According to HSE06, Ga substituting for Si adjacent to a Si-on-C antisite defect in 4H-SiC (4H polytype, charge 0, spin 1/2, on the hexagonal site of Si and the quasi-cubic site of C, about Cs symmetry, nucleus: Si with 3 Si at 2.15 to 2.16 Å and 1 Ga at 2.29 Å, part of the defect and with the most spin) (remark: the isotropic part lacks core polarization) has a ²⁹Si HFC A_xx (principal value of smallest magnitude) of 12.7 MHz, an intermediate-magnitude principal value of the ²⁹Si hyperfine tensor of 13.8 MHz and a ²⁹Si HF tensor principal value A_ii (largest in magnitude) of -155 MHz.